Computed values

* a-In–Ga–Zn–O with cation ratio In:Ga:Zn = 5:1:6, O atom (neighbours Zn at 2.01 Å (which has 5 O), In at 2.13 Å (5 O), In at 2.15 Å (6 O), In at 2.55 Å (5 O)), quenched, defect-free, sample ID 6, 1 eV broadening applied, energy calibrant: measured ZnO peak: r2SCAN with a full core hole (remark: not checked against measurements; a learned potential made the glass) O K-edge XAS peak cross-section (1st of 3 peaks) 1.26 Mb, X-ray absorption cross-section σ at the 2nd of 3 O K-edge peaks 0.85 Mb, σ_peak (O K-edge XAS, peak 3 of 3) 0.64 Mb
* trigonal W2C (P-31m), vacancy-mediated migration of lanthanum, occupying the W lattice site, associated with a missing W atom: r2SCAN Bader charge on La at the saddle point 1.16 e, magnetic moment of La at the transition state 0 μB, V_rel (saddle point) 11.0 Å^3, minimum La-C distance at the transition state 2.44 Å, minimum La-W distance at the transition state 2.86 Å
* amorphous In-Ga-Zn oxide (In:Ga:Zn = 4:2:3), O atom (bonded to 1 In and 2 Ga; 2.74 Å from the defect) at an O vacancy with one H 2.2 Å away (charge -1; as H on metal; the missing O was bonded to 2 In and 2 Ga; the metals nearest to the vacant site are In at 1.5 Å, Zn at 1.7 Å, In at 2.3 Å, Ga at 2.8 Å and Ga at 3.7 Å): r2SCAN (remark: not checked against measurements; a learned potential made the glass; metals trap two of the electrons, and in HSE06 such forms are almost never as stable as charge +1; without the cell's charged background, about 0.2 eV higher per unit of positive charge; with the core hole its sign may differ) initial-state O 1s core-level binding energy shift relative to the O average in the defect-free film 0.45 eV, O 1s binding energy shift without final-state effects, relative to the same atom in the absence of the defect -0.04 eV
* amorphous gallium zinc oxide with an atomic Ga:Zn ratio of 1:5, Zn atom (bonded to 4 O; 2.46 Å from the defect) at interstitial H (charge -1; as a hydroxyl; nearest metals Zn at 2.5 Å, Zn at 2.5 Å, Zn at 2.8 Å, Zn at 2.9 Å and Ga at 3.0 Å): r2SCAN (remark: not checked against measurements; a learned potential made the glass; metals trap two of the electrons, and in HSE06 such forms are almost never as stable as charge +1; includes a lasting rearrangement of the glass; without the cell's charged background, about 0.2 eV higher per unit of positive charge; with the core hole its sign may differ) initial-state Zn 1s core-level binding energy shift relative to the Zn average in the defect-free film 0.45 eV, Zn 1s binding energy shift without final-state effects, relative to the same atom in the absence of the defect 0.40 eV
* 4H-SiC (P63mc), Mg on Si's site next to P on C's site, on the quasi-cubic site of C and the quasi-cubic site of Si, net spin 3 μB at charge +2 and 2 μB at charge +1: DD-r2SCAN (remark: the spin is unsure) charge-state transition level (+2/+1) referenced to the VBM 0.22 eV, charge-state transition level (+2/+1) under the CBM 3.28 eV
* polar orthorhombic (Pca21) HfO2 with Ba on 6.25% of the cation sites and compensating vacancies on 3.12% of the O sites, (111) film at -2% biaxial strain, one quasi-random Hf30Ba2O62 cell, uniform polarization reversal with oxygen crossing the cation planes, through Pbcm: r2SCAN (remark: the same calculation in r2SCAN+rVV10 missed its lab check; real films switch at far lower fields) homogeneous-switching coercive field from the path's steepest slope, forward 16.8 MV/cm, backward intrinsic coercive field (maximum-slope estimate from the switching path) 20.0 MV/cm
* α-Al2O3 (R-3c), C on Al's site next to F on O's site, charge +1, spin 1/2, about C1 symmetry, nucleus: C with 3 O at 1.39 to 1.40 Å, part of the defect and with the most spin: DD-PBE0 on HSE06 geometries isotropic ¹³C hyperfine coupling constant 397 MHz, ¹³C anisotropic hyperfine parameter b (A∥ = a + 2b) 81.1 MHz, Voronoi spin population of the atom 0.687 electrons
* CdF2(111), reaction CdI* + F* + HI(g) → CdI2* + HF(g) at a top Cd atom (originally bonded to 7 F), 1.50 nm² cell: HSE06-D3(BJ)//r2SCAN+rVV10 (remark: not checked against measurements; a state may be metastable) ΔE_rxn for the ligand-uptake step -1.35 eV
* V_O near the a-La2O3/a-SiO2 interface, 4.0 Å deep in the a-La2O3 layer measured from interface 2, bonded to 4 La: HISS (remark: one site in one model; a metastable level in HSE06; the glass itself may hold the carrier; the defect moves or rebonds away from this site; not converged with the cell's size; a lower structure may be missing; the same calculation in HSE06 missed its lab check) ε(+2/+1) − E_VBM, a-La2O3 5.28 eV
* subsurface N_i in Cu(111), nitrogen overlayer of 5.9 atoms/nm² (3 per cell), most loosely bound atom at its most stable interstitial site 2.15–4.3 Å deep, others left adsorbed: rev-vdW-DF2 (remark: this atom moved to a lower site on the surface, so it may no longer be the most weakly bound; a whole plane shifted sideways, so it may depend on the slab's size) N vibrational frequency (lowest of three modes, frozen lattice) 378 cm^-1, frequency ν of the second stiffest of the three localized N modes with the host held fixed 454 cm^-1, frozen-host frequency of the hardest of the three vibrational modes of the nitrogen atom 531 cm^-1
* hexagonal MoTe2, Mn(i) defect: HSE06 nearest-neighbour Mn–Te distance, charge state +1 2.75 Å, nearest-neighbour Mn–Mo distance, charge state 0 2.38 Å, nearest-neighbour Mn–Mo distance, charge state -1 2.40 Å
* reaction Ru(Me-amd)2(CO)2* → Ru(Me-amd)2(CO)* + CO* on Ru(0001) precovered with 4.4 C2H5 per nm², 1.59 nm² cell, Me-amd: N,N'-dimethylacetamidinate: optB88-vdW//rev-vdW-DF2 (remark: the same calculation in rev-vdW-DF2 missed its lab check on clean surfaces' barriers; the layer rearranges into a higher form than its reference, and a lower one may exist; the barrier may be too high, as the path starts above the reactants' lowest state; the search may have missed a lower arrangement of the layer) activation barrier relative to the adsorbed reactant 0.52 eV
* perovskite PbTiO3 with 4 Zr for Ti in 8 formula units, one quasi-random cell, stress-free, space group Cc, pseudocubic axes a ≤ b ≤ c, single domain at 0 K and fixed strain: LDA (remark: the same calculation in r2SCAN+rVV10 missed its lab check; the cell is polar, so this may be a frozen ferroelectric's response) smallest principal static dielectric constant εs,min 45.5, middle eigenvalue of ε_static 99.8, max. principal static k-value 146
* a-InGaZnO4, reaction Ga-O + NH3 → Ga-NH2 + H-O of one molecule with one Ga-O bond, for cleavage of one typical Ga–O bond of length 1.84 Å, Ga center bound to 4 O, departing O bound to 2 Ga and 1 Zn, angles at O of 115° and 122° to the bond: transition-state theory on r2SCAN+rVV10 (remark: not checked against measurements; a learned potential made the glass; other bonds change too; the search is unsure in glasses with a metal; includes the molecule's move from another atom, where it may react more easily; the attacked bond doesn't fully break; no tunnelling or back reaction) intrinsic rate constant at 400 °C with the molecule in place at the bond (log10 of the value in s⁻¹) 6.8, intrinsic rate constant at 900 °C with the molecule in place at the bond (log10 of the value in s⁻¹) 9.6
* gaseous Al(C5Me5)Me, name: methyl(pentamethylcyclopentadienyl)aluminium: binary-encounter-Bethe (BEB) theory on G0W0 levels//ωB97X-D3(BJ) (remark: not checked against measurements) total ionisation cross section σ_ion for 8 eV electrons 0.696 Å², total ionisation cross section σ_ion for 10 eV electrons 1.99 Å², total ionisation cross section σ_ion for 12 eV electrons 3.50 Å², total ionisation cross section σ_ion for 15 eV electrons 7.00 Å², total ionisation cross section σ_ion for 20 eV electrons 14.7 Å², total ionisation cross section σ_ion for 30 eV electrons 25.2 Å²
* Ru(dmbd)(CO)3 adsorbed on Al-terminated RuAl(100) precovered with 22.3 Ru per nm², 1.61 nm² cell, dmbd: 2,3-dimethylbutadiene: RPBE//rev-vdW-DF2 (remark: the same calculation in rev-vdW-DF2 missed its lab check on clean surfaces; an adsorbed state may be short-lived; it may split as it lands; the search may have missed a lower arrangement of the layer; it binds differently on the clean surface) ΔE_ads relative to the clean surface (positive = weaker adsorption) -3.01 eV
* (111) surface of germanium with every outermost atom terminated by a single hydrogen atom, etch step (*Ge)GeH2(OH) + HF(g) + H2O(g) → *GeH + GeH2F(OH)(g) + H2O(g) (HF breaking the last Ge-Ge back bond, with H2O as the proton's relay), supercell cross-section 1.25 nm²: transition-state theory on HSE06-D3(BJ)//r2SCAN+rVV10 with a ωB97M-V cluster correction (remark: r2SCAN+rVV10 missed its lab check on barriers; this method's largest rise lies between other states) common logarithm of the rate coefficient in s⁻¹ for crossing the barrier from the adsorbed state at 25 °C -15.0, common logarithm of the rate coefficient in s⁻¹ for crossing the barrier from the adsorbed state at 250 °C -3.5, common logarithm of the rate coefficient in s⁻¹ for crossing the barrier from the adsorbed state at 600 °C 2.5
* a bilayer of PtSSe (Se-Pt-S from the bottom) on GaS in AbbA CbA stacking, sites lettered from the bottom, anions in capitals, strained to a common lattice: r2SCAN+rVV10 (remark: not checked against measurements) E_VBM − E_vac (top-side vacuum, k at 0.20 of Γ→K) -6.648 eV, layer 1 character of the valence-band maximum (bottom layer = 1) 8 %, layer 2 character of the valence-band maximum (bottom layer = 1) 92 %, CBM energy vs. the upper vacuum level (at 0.46 of Γ→M) -4.860 eV, CBM weight on layer 1 from the bottom 3 %, CBM weight on layer 2 from the bottom 97 %
* one additional Ar atom incorporated in an amorphous TiSi matrix, in one cell, at the most stable site, with nearby atoms Ti 2.58, Ti 2.60, Si 2.81, Si 2.83, Ti 3.15, Ti 3.25 Å away, without zero-point energy: PBEsol on rescaled r2SCAN geometries (remark: not checked against measurements; a site's energy may be too low, if the glass itself settled; a most stable site has a host atom moved to another place, and a lower one may have been missed; a learned potential made the glass) Es at the lowest-energy site per atom, relative to gas-phase Ar 4.05 eV
* reaction Rh(MeCp)(chd)* + O* → Rh(cyclo[CH2CHCHCHCHCH])(MeCp)* + OH* on Rh(111), chd: 1,3-cyclohexadiene: harmonic transition-state theory on rev-vdW-DF2 (remark: this method missed its lab check on barriers; an adsorbate's ring lies on the surface, and has nearly left its metal) 300 °C reverse rate constant per site at unit coverages, log10(k/s⁻¹) -14.6
* hydrogen-passivated Si(100)-2×1 surface with one H bonded to each dimer Si atom, reaction Si-H* + Ga(NMe2)3 → Si-Ga(NMe2)2* + HNMe2 (ligand exchange on a hydrogen-ended surface), slab area 1.18 nm² per cell: r2SCAN+rVV10 outward dipole moment of the cell at the transition state relative to the unreacted surface 0.87 e Å, Hirshfeld charge on the reacting Si atom in the transition state -0.05 e, Hirshfeld charge on the reacting H atom in the transition state 0.00 e, Hirshfeld charge on the reacting Ga atom in the transition state 0.51 e, Hirshfeld charge on the reacting N atom in the transition state -0.11 e, Δμz per cell (z outward, surface after the step minus surface before, any gaseous product removed) 0.17 e Å
* surface reaction HCOOH(ads) → COOH(ads) + H(ads) on Cp-covered Ir(111) (1.9 Cp nm⁻²), cell cross-section 1.61 nm^2: harmonic transition-state theory on rev-vdW-DF2 (remark: this method missed its lab check on clean surfaces' barriers; the layer has a lower arrangement that the search missed; any barrier to entering the layer is left out) log10 γ (reaction probability per gas-phase collision with the surface, no blocking by the layer, 300 °C) -2.3
* H-terminated Si(001)-(2×1) slab with both in-plane lattice constants changed by −3.0%, neutral S atom on Si's site, slab area 2.22 nm² per cell: r2SCAN+rVV10 (remark: this method missed its lab check; a carrier lies partly on the slab's underside; includes a rearrangement of the surface; other bonds change too; the dopant has lost some of that site's bonds) segregation energy, ninth to third atomic layer between the dimer rows, negative values favorable -0.06 eV
* α-quartz SiO2, P(Si)-V(Si) complex, total magnetic moment 1 μB for q = 0 and 0 μB for q = -1, metastable configuration at q = -1: DD-r2SCAN charge-state transition level (0/−1) referenced to the VBM 6.26 eV, charge-state transition level (0/−1) under the CBM 4.32 eV
* Al(CH2CHCH2)(CH3)(ads) → Al(CH3)(ads) + CH2CHCH2(ads) on Ni2Al3(10-11) with Al termination: RPBE//rev-vdW-DF2 activation barrier relative to the adsorbed reactant 0.25 eV
* bare α-MoO3(010), ligand transfer O* + SOBr2 → O-SOBr* + Br*, which hands Br to a top Mo atom (originally bonded to 6 O), 1.29 nm² cell: r2SCAN+rVV10 (remark: not checked against measurements; a higher saddle may lie on the way; a lower path may exist; the slab may be too thin) E(TS) − E(adsorbed state) 1.63 eV, transition-state energy relative to the separated reactants 1.21 eV, activation barrier in the reverse direction 0.21 eV, highest overall barrier between any state and a later state on the energy profile 1.63 eV
* an extra Co atom in amorphous Zn2SiO4, charge -1, Fermi level at mid-gap, mean over cells' lowest sites: r2SCAN+rVV10 on r2SCAN geometries (remark: not checked against measurements; a learned potential made the glass) solution energy referenced to bulk Co 2.86 eV, solution energy with a gas-phase Co atom as reference -2.04 eV
* zinc-blende GaAs (F-43m), interstitial bromine (Br(i)) diffusion, path: the lowest for long-range travel, charge +1: r2SCAN migration barrier 1.09 eV
* aqueous-phase scission of the titanium–oxygen bond in Ti(OH)3-OTi(OH)3 (a molecular model for TiO2) by the F⁻ ion, no added explicit water, 1 mol L⁻¹ etchant, pathway initiated by coordination of the incoming group at the metal: ωB97M-V/SMD//B3LYP-D4 (remark: this method missed its lab check; the metal has fewer neighbors than in many solids, so may react far more easily than its film; the metal may hold too few waters; with so few waters the barrier may be far off; ωB97M-V's barriers on metals are below measured ones; forms with a further bridge, which can be much lower, were left out) gas-phase electronic contribution to the activation free energy at 25 °C 58.7 kJ/mol, implicit solvation contribution to the free energy barrier at 25 °C -21.0 kJ/mol, zero-point energy contribution to the Gibbs free energy of activation at 25 °C -0.7 kJ/mol, thermal contribution to the activation enthalpy (excluding zero-point energy) at 25 °C -4.5 kJ/mol, entropic contribution (−TΔS‡) to the Gibbs free energy of activation at 25 °C 12.5 kJ/mol
* interstitial H near the interface of HfO2 on GaN(0001), 2.5 Å into the GaN from interface 1, the Ga face, (0001), of GaN against HfO2, bonded to 1 N at charge +1, bonded to 3 Ga at charge -1: r2SCAN (remark: one site in one model; the same calculation in HSE06 missed its lab check) effective Hubbard correlation energy U of the defect at charge 0 -1.75 eV
* exit-channel complex of the gas-phase ZrF4 + SiCl3 → ZrF3 + SiCl3F abstraction, spin doublet: ωB97X-D3(BJ) spin density summed over the first reactant's atoms 0.11
* the reaction ScCp2Cl* → ScCpCl* + (Cp)* on Al/Sc-terminated Al3Sc(111) precovered with 10.3 Sc per nm², 2.03 nm² cell: harmonic transition-state theory on optB88-vdW//rev-vdW-DF2 (remark: the same calculation in rev-vdW-DF2 missed its lab check on clean surfaces' barriers; the program warned about an electronic state; DFT didn't follow the whole path; may be too fast, as any rise to the separated fragments isn't counted) base-10 logarithm of the reactive sticking coefficient at 300 °C 0.0